Calculated properties

1. C₄H₁₂CuN₂O₄ in P2₁/c, at 0.5 GPa: PBEsol+U+SOC (remark: doubtful) mean electron mass 4.92 electron masses
2. GaN in Fmm2: r²SCAN+rVV10 (remark: doubtful: it relaxed to a cell whose proportions differ from the given one's by over 8%) computed band gap 1.20 eV [observed: GaN (hexagonal): band gap 3.4 eV (298 K, direct, approximate)]
3. MgAgP (magnesium silver phosphide) in P4/nmm: PET-OMat-S (machine-learned potential) volume 17.9 Å³ per atom
4. AlB₃N₃P in Imm2: rev-vdW-DF2 density 1.826 g/cm³, mean distance to the nearest neighbour 1.562 Å, lattice constant a 2.530 Å, lattice constant b 7.354 Å, lattice constant c 12.94 Å, mean distance from the Al site to its first shell of neighbours 1.860 Å
5. Rb₂SBr₄ in I4/mmm: HSE06 lattice constant a 7.677 Å, lattice constant c 9.283 Å, density 3.172 g/cm³, mean distance to the nearest neighbour 2.807 Å
6. MnCu₂TeO₆ in R3, -0.75% (0001) biaxial strain: PBEsol net moment 0.27 μB per atom
7. TaTiSi₃C₅ in Cm, [001] axis strained uniaxially by -1%: r2SCAN longest distance from Ta to its first shell of neighbours 2.070 Å, mean transverse strain 0.239 %
8. Nb-Mn compound Nb₈Mn in I4/mmm: PET-OMat-S (machine-learned potential) energy of formation 0.00 eV per atom